crystal, symmetry, system, experiment, theory, remark, result
BaGd₂ZnO₅, "Pnma, #62", -, -, DFT (r2SCAN), -, G 61 GPa; Young's modulus (Y) 160 GPa
Ti₃GeN₂, "P6₃/mmc, #194", -, -, "r2SCAN, quasi-harmonic to first order", -, r2SCAN-calculated average linear thermal expansivity at room temperature 9.1 ×10⁻⁶ K⁻¹; r²SCAN mean coefficient of linear thermal expansion (CLTE) between 300 and 1000 K 10.7 ×10⁻⁶ K⁻¹; thermodynamic Gruneisen parameter γ_th at room temperature from the r2SCAN meta-GGA 1.91; thermal pressure coefficient αK_T at room temperature calculated with r²SCAN 5.47 MPa/K
CrOF, "Pmmn, #59", -, -, r2SCAN+rVV10, -, incompressibility 84 GPa
La4ScTe5, R-3m, -, -, DFT (r2SCAN), -, formation energy -1.71 eV atom⁻¹
Co₉Si₄, "I4/mcm, #140", -, -, DFT (r2SCAN), the magnetic order is undecided, net magnetization 0.71 μB/atom
Nb36Ga17C18P, P-6m2, -, -, DFT (r2SCAN), -, incompressibility 190 GPa
Cu₂NiO₄, "C2/c, #15", -, -, DFT (r2SCAN), -, largest site-resolved magnetic moment 1.53 μ_B; J_s 0.00 T; energy gain of the FM state over the most stable alternative spin configuration -25 meV per magnetic atom
Y₂NiGaGe₅, "Amm2, #38", "(111) slab, no spin", -, DFT (r2SCAN), -, surface energy per unit area 1.08 J/m2
TiNiZn2, Fm-3m, -, -, DFT (r2SCAN), -, net magnetization 0.00 μB/atom
Bi₃HfGe₆O₁₈, "P1, #1", -, -, DFT (r2SCAN), -, ρ 6.03 g/cm^3; energy above the convex hull of competing phases 124 meV/atom; cohesive energy 4.92 eV atom⁻¹
GdBiTe₃, "R3m, #160", -, -, HSE06+D3, -, V/N 32.5 Å3/atom
YHf4N6, Cmcm, -, -, DFT (r2SCAN), -, formation energy -1.99 eV atom⁻¹
SrCu₄Al₆, "P-6m2, #187", -, -, DFT (r2SCAN), -, ρ 4.76 g/cm^3; energy above the convex hull of competing phases 38 meV/atom; cohesive energy 3.83 eV atom⁻¹; electronic density of states at the Fermi level N(E_F) 0.24 per eV per atom
RbLaSiS₄, "Pnma, #62", -, -, DFT (r2SCAN), -, formation energy -1.71 eV atom⁻¹
Bi₄SbS₇, "Cm, #8", (001) slab, -, r2SCAN+rVV10, -, adsorption energy (E_ad) of an intact CO₂ molecule with the exchange-correlation functional employed -0.32 eV
diamond-cubic germanium, "Fd-3m, #227", substitutional Lu dopant (Lu_Ge), -, "the study of a defect (r2SCAN, against HSE06's band edges)", -, mid-gap defect formation energy in the most favourable chemical-potential limit 3.03 eV
Mo2OsB2, Pnnm, -, -, DFT (r2SCAN), -, V/N 11.1 Å3/atom
CuGa, Pnma, (001) surface, -, RPBE, -, surface energy per unit area 0.60 J/m2
LaY2Ge4, Immm, -, -, DFT (r2SCAN), -, incompressibility 76 GPa
defect chalcopyrite CdAl2Te4, I-4, -, -, DD-RSH-CAM with spin-orbit coupling, -, calculated excess of the smallest direct bandgap over the fundamental bandgap at the DD-RSH-CAM level 0.02 eV
lead zirconate titanate 50/50, "I4mm, #107", -, -, HSE06 with spin-orbit coupling, -, spin splitting at the bottom of the conduction band with the HSE06 hybrid functional 21 meV; HSE06 k-linear spin-splitting coefficient at the CBM 0.45 eV Å; Rashba contribution to the spin texture at the conduction band edge (HSE06) 100 %; uniaxial spin fraction at the CB edge (HSE06) 50 %; HSE06-calculated overall uniaxial share of spin polarisation at the conduction band edge 50 %; valence-band-edge valley splitting calculated with HSE06 0.000 meV
KNa₂Sb, "Fm-3m, #225", -, "band gap 1.0 eV (cubic, p-type photocathode)", hybrid DFT (HSE06), -, calculated minimum direct energy gap 1.50 eV
TiIr, "Pm-3m, #221", (110) slab, -, r2SCAN+rVV10, -, vacuum work function 4.29 eV
ZnPt₃O₆, "Cmmm, #65", -, -, DFT (r2SCAN), -, formation energy -0.85 eV atom⁻¹
LaScGa, "P4/nmm, #129", -, -, r2SCAN+rVV10, -, V/N 26.4 Å3/atom
Ag₂Al₂Se₃S, "C2, #5", -, -, QSGW with the vertex, -, E_g (QSGW with vertex corrections) 3.07 eV; lowest direct QP bandgap (QSGW incl. vertex correction) 3.07 eV
HfVGe, "I4/mmm, #139", -, -, DFT (r2SCAN), -, ρ 10.06 g/cm^3; energy above the convex hull of competing phases -71 meV/atom; cohesive energy 5.66 eV atom⁻¹; electronic density of states at the Fermi level N(E_F) 0.33 per eV per atom
YCu₆Al₆, "Immm, #71", (013) slab, -, DFT (r2SCAN), -, surface energy per unit area 1.69 J/m2
La₇ScInAl₇O₂₄, "Cm, #8", no spin, -, r2SCANh, -, formation energy -3.48 eV atom⁻¹
Co₂PtNb₄Se₁₂, "C2/m, #12", -, -, r2SCAN+rVV10, -, incompressibility 40 GPa
YFeH₄, "Cmcm, #63", (100) slab, -, DFT (r2SCAN), "on (100), next to Fe and Y", r2SCAN energy of H₂ fragments coadsorbed on neighboring sites 0.07 eV
Sr2GeS4, Ama2, (001) surface, -, DFT (r2SCAN), -, surface energy per unit area 0.48 J/m2